formula	case	theory	remark	result
hydroxylated monoclinic HfO2(-111), with 2.3 terminal OH and 2.3 bridging OH per nm²	Si atom (bonded to 2 Cl, and to O of the surface) of intact adsorbed SiCl2, coverage 0.76 per nm²	r²SCAN+rVV10	at best metastable, as a reacted form is lower	shortest bond length Si-Cl 2.12 Å; longest bond length Si-Cl 2.40 Å; bond length Si-O (to the surface) 1.79 Å; height above the adsorbate-free surface's top heavy atom 1.4 Å
pristine Ir(111)	Si atom (bonded to 2 Cl, and to 3 Ir of the surface) of intact adsorbed SiCl2, at a coverage of 0.98/nm²	r²SCAN+rVV10	at best metastable, as a reacted form is lower	shortest bond length Si-Cl 2.04 Å; longest bond length Si-Cl 2.16 Å; shortest bond length Si-Ir (to the surface) 2.30 Å; longest bond length Si-Ir (to the surface) 2.89 Å; height above the adsorbate-free surface's top heavy atom 1.9 Å
pristine W(110)	Si atom (bonded to 4 Cl) of intact adsorbed SiCl4, at a coverage of 0.88/nm²	r²SCAN+rVV10	at best metastable, as a reacted form is lower	shortest bond length Si-Cl 2.02 Å; longest bond length Si-Cl 2.05 Å; height above the adsorbate-free surface's top heavy atom 3.5 Å